First-principles data

## LiAlTe2 (I-42d), (110) surface
r²SCAN+rVV10 results
surface energy: 0.49 J/m²